Simulation summary

1. Ag$_{2}$InS$_{3}$ [No. 43]: DFT-r2SCAN average Bader volume of Ag 21.6 Å^3, average Bader volume of In 19.1 Å^3, average Bader volume of S 27.1 Å^3